DFT results

formula & symmetry & functional & result \\
\hline
Ta3Pt & Pm-3n & DFT (r2SCAN) & yellowness (b*) -3 \\
CsLiMnCl4 & P21/m & r2SCAN + spin-orbit coupling & local orbital moment on Mn with [−0.62 0 1] as the spin quantisation axis 0.006 μ_B; μ_orb of Mn (spins ∥ b) 0.005 μ_B \\